DFT results

Formula  Symmetry  System  Theory  Remark  Top optical phonon [cm-1]
Cu3Au-type TiPt<sub>3</sub>  -  +2% strain along [111], no Poisson relaxation  PBEsol  without LO-TO splitting  175
Ti<sub>2</sub>TaCu<sub>6</sub>  P6/mmm, #191  -  EAM (force field)  without LO-TO splitting  254
BaYSe<sub>2</sub>F  P4/mmm, #123  under biaxial strain of -2% in the (001) plane  PBEsol  without LO-TO splitting  423
B<sub>2</sub>PAs  I-42d, #122  -4.5% strain along [110], no Poisson relaxation  PBEsol  without LO-TO splitting  837